First-principles data

| Compound | Symmetry | System | Method | Remark | Result |
|---|---|---|---|---|---|
| Mg2ZnGe2O7 | P-421m | - | rigid-ion Morse (force field) | - | c11 49.54 GPa; c12 75.00 GPa; c13 0.74 GPa; c33 47.11 GPa; c44 -3.48 GPa |
| CoAuAl | F-43m | - | EAM (force field) | not the ground state | c11 113.8 GPa; c12 107.6 GPa; c44 -19.69 GPa |
| VFe3 | I4/mmm | - | r2SCAN | doubtful: the cell is unstable against strain in DFT | c11 141.7 GPa; c12 272.6 GPa; c13 84.92 GPa; c33 289.2 GPa; c44 54.81 GPa |
| Hf3Nb3Ru4Ir2 | P4/mmm | - | PBEsol | doubtful: the cell is unstable against strain in DFT | c11 332.4 GPa; c12 195.4 GPa; c13 177.8 GPa; c33 354.0 GPa; c44 74.57 GPa |
| Mg2Al6N | Fm-3m | on the lattice of Mg2Sc6N | PET-MAD-S 1.6 (machine-learned potential) | - | c11 3.29 GPa; c12 6.12 GPa; c44 -10.79 GPa |
| USn | Pm-3m | - | SevenNet-l3i5 (machine-learned potential) | doubtful: the cell is unstable against strain in DFT | c11 66.49 GPa; c12 91.69 GPa; c44 37.21 GPa |
| Cs2LiIrO6 | Fm-3m | - | MACE-MPA-0 (machine-learned potential) | - | c11 16.44 GPa; c12 37.71 GPa; c44 16.24 GPa |
| KIn3P2Te2 | P-4m2 | - | r2SCAN | doubtful: the cell is unstable against strain in DFT | c11 69.46 GPa; c12 10.13 GPa; c13 26.65 GPa; c33 62.95 GPa; c44 -61.07 GPa |
| Ru7Ir | P4/mmm | - | PBEsol | doubtful: the cell is unstable against strain in DFT | c11 568.2 GPa; c12 110.3 GPa; c13 216.7 GPa; c33 579.4 GPa; c44 153.3 GPa |
| Sn3Te2Se | R32 | - | PET-OMat-S (machine-learned potential) | - | c11 22.54 GPa; c12 42.55 GPa; c13 27.78 GPa; c33 98.73 GPa; c44 12.87 GPa |
| La2TiZnTa2O2 | P-4m2 | - | PBEsol | doubtful: the cell is unstable against strain in DFT | c11 67.48 GPa; c12 88.73 GPa; c13 51.53 GPa; c33 78.35 GPa; c44 21.78 GPa |
| Pd2Ni2GeTi | P4mm | - | PET-OMat-S (machine-learned potential) | - | c11 167.4 GPa; c12 168.6 GPa; c13 118.0 GPa; c33 239.7 GPa; c44 1.78 GPa |